First-principles data

| crystal | symmetry | method | free-carrier plasma frequency [eV] | root-mean-square Fermi velocity [×10⁵ m/s] | ρ0 × λ [×10⁻¹⁶ Ω m²] | lowest plasma frequency ωp [eV] | maximum plasma frequency [eV] | electrical resistivity times electron mean free path (ρ·λ) for transport along the best axis [×10⁻¹⁶ Ω m²] |
|---|---|---|---|---|---|---|---|---|
| rhombohedral In1 K4 Np3 Se8 | #166 | r²SCAN+rVV10 | 0.51 | 1.72 | 476 | 0.24 | 0.60 | 345 |
| monoclinic Ag3 Ba2 Sb5 | #15 | r²SCAN+rVV10 | 2.82 | 4.80 | 32.7 | 1.76 | 4.15 | 16.8 |
| Ti3Mn2In | P4/mmm | r2SCAN | 2.70 | 3.28 | 23.6 | 1.27 | 3.18 | 16.8 |
| Mg4NiCu | P6222 | r2SCAN | 4.31 | 5.59 | 15.9 | 4.04 | 4.79 | 13.7 |
| tetragonal Co2 Ga2 Ir1 Mn2 Pt1 | #115 | r2SCAN | 4.31 | 5.38 | 15.2 | 4.18 | 4.38 | 14.6 |
| tetragonal Ba1 P2 W2 | #139 | r2SCAN | 2.93 | 4.00 | 24.4 | 1.14 | 3.50 | 17.4 |
| trigonal Au2 Pd1 Zn7 | #156 | r2SCAN | 7.25 | 11.0 | 10.6 | 6.32 | 7.67 | 9.73 |
| U3Ni4P4 | Immm | r2SCAN | 1.67 | 1.33 | 25.9 | 1.45 | 1.83 | 23.2 |